Simulation summary

[PET-MAD-S 1.6 (machine-learned potential)] η-AuSn4 (Ccce), -0.75% biaxial strain in the (010) plane: strain energy = 0.798 meV/atom, average in-plane stress (tensile positive) = -0.664 GPa
[PET-MAD-S 1.6 (machine-learned potential)] ordered Mg₀.₅Cd₀.₅Te (P3m1), under biaxial strain of -1.5% in the (0001) plane: strain energy = 3.163 meV/atom, average in-plane stress (tensile positive) = -0.942 GPa